First-principles data

crystal; symmetry; system; theory; remark; result
InGaZnO4 quenched into the amorphous state at 270 K ps⁻¹; -; "O atom (bonded to 1 In and 2 Ga; 2.51 Å from the defect) at an O vacancy holding one H (charge -1; as H on metal; the missing O was bonded to 2 In, 1 Ga and 1 Zn; nearest metals Zn at 1.8 Å, In at 1.8 Å, Ga at 1.9 Å, In at 2.7 Å and Ga at 3.3 Å)"; r2SCAN; "not checked against measurements; a learned potential made the glass; it may ionize in a larger cell; metals trap two of the electrons, and in HSE06 such forms are almost never as stable as charge +1; includes a lasting rearrangement of the glass; without the cell's charged background, about 0.2 eV higher per unit of positive charge; with the core hole its sign may differ"; "initial-state O 1s binding-energy shift (relative to its element's mean in the defect-free film) 0.03 eV; initial-state O 1s binding-energy shift (relative to the same atom without the defect) -0.15 eV"
gas-phase dissociative ionization e⁻ + HfCpH → HfH⁺ + Cp + 2 e⁻; -; -; r²SCAN-D4//ωB97X-D3(BJ); "not checked against measurements; a ground state's spin is unsure; a structure keeps a stray imaginary mode"; thermochemical threshold energy at 0 K 11.33 eV
2H-AlN; -; Li_i, N_defect = 1e20 cm^-3, charge state +1, free-carrier scattering omitted; HSE06 (partly with r²SCAN force constants) + T-matrix and Boltzmann transport; "the same calculation in r2SCAN missed its lab check on dopants that give free carriers; the defect's scattering is probably a little low"; "lattice thermal conductivity at 300 K (perpendicular to c) 247 W/(m K); lattice thermal conductivity at 300 K (along c) 228 W/(m K)"
adsorbate-free Mo (110) facet; -; "C atom (in C8H10O2Ru; bonded to 2 H, C and Ru; one of 2 alike) of the adsorbed product of the step Ru(dmbd)(CO)3 → Ru(dmbd)(CO)2* + CO* (dmbd = 2,3-dimethylbutadiene), surface coverage 0.89 nm⁻²"; RPBE ΔSCF on r²SCAN+rVV10 geometries; "its lab check passed, but had no case like this; the product may have lower forms"; core-level C 1s binding energy (from the Fermi level, calibrated to one measured line) 283.65 eV
interstitial F at the coincidence interface of NiAl(110) with bcc Ta(110); -; one solute atom per 0.70 nm², matched at 2:3 surface cells, rotated by 0°, Ta strained by 0.1% and 0.1%; r2SCAN; "not checked against measurements; an idealized interface, with no sites tried inside the Ta"; segregation energy from an interstitial site in bulk NiAl (negative if bound) (most stable site) -2.55 eV
reaction Ru(hfac)2* → Ru(hfac)* + hfac* on Ru(0001); -; hfac: hexafluoroacetylacetonate; r²SCAN+rVV10//rev-vdW-DF2; this method puts whole depositions too far uphill; reaction energy (each species adsorbed separately) 0.41 eV
wurtzite-type AlN with magnesium substituted on 16.7% and titanium on 16.7% of the cation sites; -; (0001) monodomain film, in-plane biaxial strain 0%, a single quasi-random Al32Mg8Ti8N48 configuration; r²SCAN+rVV10; not checked against measurements; "elastic constant C11 332 GPa; elastic constant C12 140 GPa; elastic constant C13 121 GPa; elastic constant C33 259 GPa; elastic constant C44 102 GPa"
HfO2; #29; migration of the N_O–V_O pair, path: the lowest for long-range travel along one line, charge -1; r2SCAN; "a change of spin could lower the barrier; a rival form or path lies close; not checked against measurements"; "migration barrier at a hydrostatic volume change of -1.5% 2.763 eV; migration barrier at a hydrostatic volume change of +1.5% 2.651 eV; migration barrier at -2% biaxial strain in the (001) plane 2.603 eV; migration barrier at +2% biaxial strain in the (001) plane 2.777 eV; migration barrier at -1% strain under uniaxial stress along [100] 2.686 eV; migration barrier at +1% strain under uniaxial stress along [100] 2.731 eV"
aqueous-phase scission by HF of the Al–O linkage in the [Al(OH)3–OSi(OH)3]⁻ cluster representing a silicate of aluminum; -; microsolvated by 3 extra waters, 1 mol/L etchant, metal binds the entering ligand first; ωB97M-V/SMD//B3LYP-D4; "this method missed its lab check; includes the metal's uptake of water; the metal may hold too few waters; forms with a further bridge, which can be much lower, were left out"; electronic energy of the product complex relative to the separated reactants -91.5 kJ/mol
amorphous SiO2 surface model (OH coverage = 4.1 nm⁻²); -; band of the wag of CH2 bonded to C and Si (one mode per cell) at the reacting site after the step O-H* + Si(nPr)Cl3 → O-Si(nPr)Cl2* + HCl, cell area 1.5 nm²; rev-vdW-DF2; "not checked against measurements; one small patch, and a learned potential made the glass; the product may have lower forms"; infrared intensity (per cell, field normal to the surface) 8.8 km/mol
non-crystalline Si3N4 functionalized with NH2 at 4.3 groups/nm² and NH at 4.3 groups/nm²; -; Si atom (bonded to 3 Cl and Si) of intact adsorbed Si2Cl6, surface coverage 0.86 nm⁻²; r²SCAN ΔSCF on r²SCAN+rVV10 geometries; "not checked against measurements; one small patch, and a learned potential made the glass; the surface is metastable, as it has a lower form"; "core-level Si 2p3/2 binding-energy shift (relative to Si bonded to 3 Cl and Si in gaseous Si2Cl6) -2.54 eV; initial-state part of the Si 2p3/2 shift (relative to Si bonded to 3 Cl and Si in gaseous Si2Cl6) -1.49 eV; final-state (screening) part of the Si 2p3/2 shift (relative to Si bonded to 3 Cl and Si in gaseous Si2Cl6) -1.05 eV"
amorphous mixed oxide of indium, gallium and zinc in the atomic proportions 1:2:1; -; "Zn atom (neighbours O at 1.92, 1.92, 2.08 and 2.09 Å; nearest metal In at 3.21 Å; 2.5 Å from the defect) at interstitial H (charge +1; as a hydroxyl; nearest metals Zn at 2.5 Å, Zn at 2.5 Å, Zn at 2.5 Å, Ga at 3.2 Å and Ga at 3.2 Å)"; LAK ΔSCF on r²SCAN geometries; "not checked against measurements; a learned potential made the glass; without the cell's charged background, about 0.2 eV higher per unit of positive charge"; core-level Zn 2p binding-energy shift (relative to its element's mean in the defect-free film) 0.37 eV
organosilicate glass (SiCOH) with two methyl groups to three Si (modelled as Si27C18O45H54); -; reaction Si-O + H2S → Si-SH + H-O of one molecule with one Si-O bond, at one 1.63 Å bond picked as typical, with the attacked Si bonded to 3 O and 1 C, and the leaving O to 2 Si at an angle of 148° to the bond; r²SCAN on r²SCAN+rVV10 geometries; "the same calculation in r2SCAN+rVV10 missed its lab check on reaction energies; the glass is a bond-switching model"; reaction energy (from the free gas and the empty glass, negative if favourable) 1.02 eV
W2N; #141; H randomly substituted for N, c = 12.0/100 per lattice site, or 36% relative to N sites only, static ions, directional average; r²SCAN + Kubo-Greenwood on PBEsol geometries; not checked against measurements; "residual resistivity 82.4 μΩ cm; residual resistivity per defect concentration 6.9 μΩ cm per % of sites"
ZrO2:Al,F (P21/c monoclinic) with 6.25% cation-site Al and 3.12% anion-site F; -; relaxed lattice parameters and positions (zero stress), one Zr30Al2O62F2 SQS, no configurational averaging; r²SCAN+rVV10; not checked against measurements; "Hill bulk modulus 202 GPa; Hill shear modulus 84 GPa"
AlF2 on the Al-terminated (110) surface of Al3Ti; -; -; r²SCAN+rVV10//rev-vdW-DF2; the same calculation in rev-vdW-DF2 missed its lab check; formation energy (against Al(s), HF(g) and H2(g)) -4.04 eV
5-layer stack of GaS in AbbA CaaC AbbA CaaC AbbA stacking; -; atomic planes listed from the bottom, A/B/C for anions and a/b/c for cations; rev-vdW-DF2; not checked against measurements; "valence band maximum relative to the vacuum above -5.880 eV; conduction band minimum relative to the vacuum above -4.195 eV"
HCl attack on a Si(OSiH3)(OH)2-OSiH3 cluster representing SiO2 with Si–O bond rupture in aqueous medium; -; reactants plus 3 explicit H2O, preformed etchant complex conc. 1 M, associative mechanism; ωB97M-V/C-PCM//B3LYP-D4; this method missed its lab check; "Gibbs energy barrier at 25 °C (largest rise from the reactants or any minimum reached first) 84.1 kJ/mol; log10 of the Eyring rate per bond in s⁻¹ (25 °C, 1 mol/L of preassociated etchant) -1.9"
am-Al2O3 with a surface OH concentration of 7.2 per nm²; -; "surface O atom (bonded to 2 Al; 4.9 Å below the adsorbate-free surface's top heavy atom) beside reacted Hf(NEtMe)4 (turned into C12H33HfN4 (with H from the slab, on O)), surface coverage 0.45 nm⁻²"; r²SCAN+rVV10; "one small patch, and a learned potential made the glass; the surface is metastable, as it has a lower form; other products may be lower"; "shortest bond length O-Al 1.70 Å; longest bond length O-Al 1.72 Å"
CH3Br on the Si-terminated (110) surface of Mo3Si; -; -; detailed balance with unit sticking on optB88-vdW//rev-vdW-DF2; the same calculation in rev-vdW-DF2 missed its lab check on binding energies; "log10 of the desorption rate constant in s⁻¹ (200 °C) 9.2; log10 of the desorption rate constant in s⁻¹ (300 °C) 10.2; log10 of the desorption rate constant in s⁻¹ (400 °C) 10.8"
the aqueous cleavage of the Ge-H bond of GeH(SiH3)F-H (a cluster model of SiGe) by HF; -; 3 further explicit waters, etchant at 1 mol/L, associative path; DLPNO-CCSD(T)/CBS//B3LYP-D4 plus ωB97M-V/SMD solvation; this method missed its lab check; "Gibbs energy of the reactant complex relative to the separated reactants (25 °C) 28.3 kJ/mol; Gibbs energy of the intermediate relative to the separated reactants (adduct, 25 °C) 59.8 kJ/mol; Gibbs energy of the second transition state relative to the separated reactants (Ge-H breaks and 2 H transfers, 25 °C) 146.5 kJ/mol; Gibbs energy of the product complex relative to the separated reactants (25 °C) 4.7 kJ/mol"
gas-phase dissociation Zn(nBu) → Zn + nBu; -; -; ωB97M-V//ωB97X-D3(BJ); not checked against measurements; bond dissociation energy at 0 K 0.44 eV
H3PO4 attack on an Y(OH)F(H2O)-OY(OH)2(H2O) cluster representing Y2O3 with Y–O bond rupture in aqueous medium; -; microsolvated by 3 extra waters, 1 mol/L etchant, metal binds the entering ligand first; ωB97M-V/SMD//B3LYP-D4; "this method missed its lab check; the vibrations don't confirm a saddle; includes the metal's uptake of water; the metal may hold too few waters; forms with a further bridge, which can be much lower, were left out"; electronic energy of the fourth transition state relative to the separated reactants (Y-O breaks) -239.4 kJ/mol
Lu,Ta-codoped polar orthorhombic ZrO2 (Pca2₁) with 12.5% Lu and 12.5% Ta on the cation sites; -; zero external stress, one special quasi-random Zr24Lu4Ta4O64 cell, domain-wall-free switching with interchange of the spacer and polar layers; HSE06 on r²SCAN+rVV10 geometries; another path to the same state is lower; calculated band gap (at the transition state) 5.73 eV